Simulation summary

| formula | system | functional | remark | result |
|---|---|---|---|---|
| bare Pt(111) surface | one impact of a neutral 6.8 eV Xe atom, incident at 30° from the normal, on a line that passes 1.38 Å from Pt at the top and 1.86 Å from Pt at the top, slab at 0 K, depths below the host's highest atom, negative above it | r2SCAN molecular dynamics | one trajectory, not a mean | kinetic energy of the projectile (at 122.8 fs) 2.69 eV; kinetic energy of the projectile (at 152.8 fs) 3.03 eV; kinetic energy of the projectile (at 211.7 fs) 3.47 eV; kinetic energy of the projectile (at 240.4 fs) 3.49 eV; kinetic energy of the projectile (at 269.2 fs) 3.47 eV; kinetic energy of the projectile (at 327 fs) 3.41 eV |
| Al(CH₃)₂Cl* + TiI₄* -> Al(CH₃)₂ClI* + TiI₃* on Al-terminated Al₃Ti (110) | - | harmonic transition-state theory on RPBE//rev-vdW-DF2 | an adsorbate has partly split; close to its periodic image, so may depend on the cell's size; only an estimate, as no saddle converged | log10 of the forward rate constant in s⁻¹ (200 °C, per site at unit coverages) 7.9; log10 of the forward rate constant in s⁻¹ (300 °C, per site at unit coverages) 8.6; log10 of the forward rate constant in s⁻¹ (400 °C, per site at unit coverages) 9.1 |